DFT results

Within optB88-vdW//rev-vdW-DF2, the reaction Ru(hfac)2(CO)2* + H* → Ru(hfac)(CO)2* + Hhfac* on Ru(0001) precovered with 5.0 H per nm² (1.59 nm² cell, Hhfac: hexafluoroacetylacetone (enol), hfac: hexafluoroacetylacetonate) (remark: the same calculation in rev-vdW-DF2 missed its lab check on clean surfaces' barriers; the layer rearranges into a higher form than its reference, and a lower one may exist; the search may have missed a lower arrangement of the layer; DFT didn't follow the whole path; the clean surface's cell may differ in width; the clean surface's value is doubtful) is found to have a change in transition-state energy from the clean surface, with both energies relative to the gas of -0.43 eV.